Calculated properties

Sc$_{3}$AsS$_{2}$ (space group #12), spin-orbit: if heavy by linear response in r2SCAN => λ 0.43
PmCu$_{3}$ (space group #194) by linear response in r2SCAN => λ 0.64